Calculated properties

DFT (r2SCAN) gives In$_3$AlAs$_2$Sb$_2$ (P-4m2) (+3.6% uniaxial strain along [100], other dimensions held) a strain energy per atom of 11.00 meV atom⁻¹ and a tension-positive uniaxial stress of 3.086 GPa.

PET-OMat-S (machine-learned potential) predicts that fcc aluminum (+3.38% shear strain between [001] and [110]) has a strain energy per atom of 1.805 meV atom⁻¹ and a τ of 1.022 GPa.

PET-MAD-S 1.6+D3(BJ) (machine-learned potential) predicts that TiSn$_3$SSe$_7$ (P3m1) (+1.5% biaxial strain in the (0001) plane) has a strain energy per atom of 4.647 meV atom⁻¹ and an average of the two in-plane principal stresses (tension taken as positive) of 1.951 GPa.

DFT (r2SCAN) predicts that Li$_3$NbS$_2$Se$_2$ (Cmm2) (+1.6% biaxial strain in the (100) plane, other dimensions held) has a strain energy per atom of 0.980 meV atom⁻¹ and an average of the two in-plane principal stresses (tension taken as positive) of 0.417 GPa.

PET-OMat-S (machine-learned potential) gives WNi$_3$ (P6$_3$/mmc) (+1.2% biaxial strain in the (11-20) plane) a strain energy per atom of 4.003 meV atom⁻¹ and an average of the two in-plane principal stresses (tension taken as positive) of 4.488 GPa.

DFT (r2SCAN) gives LaAg5Se4 (C2/m) (+0.8% biaxial strain in the (100) plane) a strain energy per atom of 0.493 meV atom⁻¹ and an average of the two in-plane principal stresses (tension taken as positive) of 0.421 GPa.

DFT (r2SCAN) predicts that Pd$_3$Cu$_3$Au$_2$ (Cmmm) (+2% biaxial strain in the (001) plane, other dimensions held) (remark: doubtful) has a strain energy per atom of 11.55 meV atom⁻¹.

MACE-MPA-0 (machine-learned potential) predicts that Ga4SnSb2Te (Fmm2) (+2.4% biaxial strain in the (001) plane) has a strain energy per atom of 5.553 meV atom⁻¹ and an average of the two in-plane principal stresses (tension taken as positive) of 1.202 GPa.

DFT (PBEsol) predicts that BaS (barium sulfide) (P6$_3$/mmc) (+6.75% shear strain between [0001] and [11-20]) has a strain energy per atom of 11.83 meV atom⁻¹ and a τ of 1.771 GPa.

PET-OMAD-S+D3(BJ) (machine-learned potential) predicts that ordered Ta$_{0.25}$Nb$_{0.75}$P$_2$ (P1) (+1.2% biaxial strain in the (001) plane) has a strain energy per atom of 3.711 meV atom⁻¹ and an average of the two in-plane principal stresses (tension taken as positive) of 3.355 GPa.

DFT (PBEsol) gives CaV$_2$O$_6$ (calcium metavanadate) (C2/m) (-1.5% uniaxial strain along [010], other dimensions held) a strain energy per atom of 2.018 meV atom⁻¹ and a tension-positive uniaxial stress of -2.656 GPa.

vdW-DF2 gives Ca2TeF2 (P-3m1) (-1% biaxial strain in the (11-20) plane) a strain energy per atom of 1.452 meV atom⁻¹ and an average of the two in-plane principal stresses (tension taken as positive) of -0.931 GPa.